r²SCAN predicts that BaMgAu2In2 in No. 164 has a formation energy from the elements of -0.6 eV atom⁻¹.
GFN1-xTB (tight binding) predicts that ordered AlP0.25As0.75 in No. 25 (uniaxial strain ε = -3% along [001]) has an energy difference ΔE with respect to the unstrained lattice of 3.024 meV per atom and a uniaxial normal stress (compression negative) of -1.416 GPa.
PET-MAD-S 1.6 (machine-learned potential) gives ordered Ge0.25Si0.75 in No. 187 (-2% biaxial strain parallel to (0001)) a volume per atom of 20 Å^3/atom.
GGA-PBEsol gives AgAuAl2O4 in P-6m2 a volume per atom of 11 Å^3/atom.
MS1 gives rhombohedral BiAlO3 in No. 161 a theoretical E_gap of 3.1 eV.
SevenNet-l3i5 (machine-learned potential) predicts that MgSnO3 in Pnma (remark: without LO-TO splitting) has a highest phonon wavenumber at q = 0 (without LO–TO splitting) of 669 cm⁻¹.
PBEsol+SOC gives LiAgZnIn in No. 216 (using the PdAgZnIn cell parameters) an electronic DOS in a window of about ±0.2 eV centered on the Fermi energy of 0.251 states/eV per atom and an average band velocity magnitude at EF of 12.28 10⁵ m/s.
GGA-PBEsol gives Ti6Al2C in No. 189 a volume per atom of 15 Å^3/atom.